| compound | symmetry | system | theory | remark | result |
|---|---|---|---|---|---|
| otherwise Cl-covered Si(001)-2×1 | - | reaction GeH2(g) → GeH2* (addition to dangling bonds; the Ge atom bridges the two sites) at the two atoms of one dimer (bare Ge and bare Ge), 2.36 nm² cell | rev-vdW-DF2//r²SCAN+rVV10 | not checked against measurements | reaction energy relative to the separated reactants -2.41 eV |
| Al–O bond cleavage in Al(OH)F(H2O)-OAl(OH)2(H2O) (a cluster model of Al2O3) by HF together with H3O⁺ in aqueous solution | - | route starting with metal binding of the new group, in 1 M pre-associated etchant with 3 extra explicit solvent waters | PBE0-D3(BJ)/SMD//B3LYP-D4 | this method missed its lab check; includes the metal's uptake of water; the metal may hold too few waters; forms with a further bridge, which can be much lower, were left out | G(reactant complex) − G(separated reactants) at 25 °C -73.3 kJ/mol; Gibbs free energy of the first transition state (Al-F bond formation and H transfer) relative to the separated reactants at 25 °C -25.6 kJ/mol; G_rel of the intermediate after coordination of a new non-water ligand to the metal and before bond cleavage (25 °C, reference: separated reactants) -84.6 kJ/mol; G(TS2) − G(separated reactants) for the Al–O bond-breaking step at 25 °C -37.8 kJ/mol; relative free energy of the product complex (PC) at 25 °C, with the sum of the isolated reactants set to zero -67.6 kJ/mol |
| hydroxylated bixbyite In2O3(111) surface with 3.4 bridging OH/nm² | - | gain peak (mostly the symmetric C-H stretch of CH3 bonded to Si; the lower in wavenumber of 2 such) in the infrared difference spectrum (after less before, reacting groups only, field normal to the surface, 20 cm-1 line width) of the step O-H* + SiMe3(NMe2) → O-SiMe3* + HNMe2, slab model with a cell area of 1.8 nm² | r²SCAN+rVV10 | not checked against measurements; noisy force constants; the product may have lower forms | infrared intensity per cell of a single line as high as the gain peak 1.6 km/mol |
| amorphous In-Ga-Zn-O (In:Ga:Zn = 2:1:1) | - | Ga atom (bonded to 5 O; 2.68 Å from the defect) at an O vacancy (charge +2; the missing O was bonded to 3 In; nearest metals In at 2.2 Å, In at 2.5 Å, Ga at 2.7 Å, Zn at 2.7 Å and Zn at 2.8 Å) | r2SCAN meta-GGA | such values missed their lab check; a learned potential made the glass; includes a lasting rearrangement of the glass | ⁷¹Ga NMR quadrupolar coupling parameter C_Q 10.2 MHz; quadrupolar asymmetry 0.60 |
| 4H-SiC | - | O_i–N_i, 4H polytype, charge +2, spin 1/2, about Cs symmetry, nucleus: Si with 1 N at 1.68 Å, 1 O at 1.74 Å and 2 C at 1.77 Å, 1.68 Å from the atom with the most spin | HSE06 hybrid DFT | the isotropic part lacks core polarization | smallest-magnitude principal value of the ²⁹Si hyperfine tensor 19.3 MHz; intermediate-magnitude principal value of the ²⁹Si hyperfine tensor 20.6 MHz; ²⁹Si principal hyperfine coupling constant of largest magnitude 20.8 MHz |
| bare rutile SnO2(110) | - | etch step CH3Cl(g) → CH3 (on 1 O) + Cl (on 1 Sn) (CH3Cl breaking its C-Cl bond), 1.29 nm² cell | r²SCAN+rVV10 | sensitive to the slab's thickness; charges from the smooth valence density | Bader charge on the reacting Sn in the TS 2.48 e; Bader charge on the reacting O in the TS -1.14 e; Bader charge on the reacting C in the TS -0.01 e; Bader charge on the reacting Cl in the TS -0.44 e |
| electron-attachment-induced fragmentation of gaseous Ir(NO) into NO⁻ and a neutral iridium atom | - | - | r²SCAN-D4//ωB97X-D3(BJ) | not checked against measurements; includes a large, rough spin-orbit shift | thermodynamic threshold energy at 0 K 2.89 eV |
| anatase TiO2 | I41/amd | point defect F_i, Δμi = 0 for all elements, relative to the elemental phases | rev-vdW-DF2 with HSE06 band edges | a lower state may be missing; the guest may have taken a host atom's site; not checked against measurements | formation energy ΔEf with the Fermi level at the center of the bandgap -0.77 eV; defect charge state q (EF at midgap) 1 e |
| intermediate in the gas-phase exchange of ligands between TaF5 and BCl3 to give TaClF4 and BCl2F | - | 2S+1 = 1, both reactant-side and product-side bonds present | ωB97X-D3(BJ) | - | entropy change from the isolated reactants at 298 K and 1 bar -157.8 J/(mol K); net Hirshfeld charge on the first reactant moiety 0.06 e |
| AlF3 adsorbed on Ru(0001) | - | - | rev-vdW-DF2 | - | shortest adsorbate-to-substrate Al–Ru bond distance 2.59 Å; shortest adsorbate-to-substrate F–Ru bond distance 2.23 Å; r_max(Al–F), adsorbate-internal bonds 1.75 Å |
| CuAu-type In0.5Ga0.5As | - | H_i–Si_Ga, In and Ga in alternate (001) planes (the real alloy is mostly random), charge 0, atom: Si with 1 H at 1.52 Å and 4 As at 2.38 to 2.95 Å, part of the defect | HSE06 ΔSCF on r²SCAN geometries | such values missed their lab check; one k-point can split like atoms by about 0.3 eV; the frozen core may make Si's shifts 10 to 20% too large | Si 2p BE shift referenced to the silicon-on-gallium defect with charge +1 -0.68 eV |
| gas-phase reaction ReO3Me → ReO2Me + O | - | - | PBE0-D3(BJ) | not checked against measurements; a ground state's spin is unsure | bond dissociation enthalpy at 298 K 633.2 kJ/mol; reaction entropy at 298 K and 1 bar 155 J/(mol K) |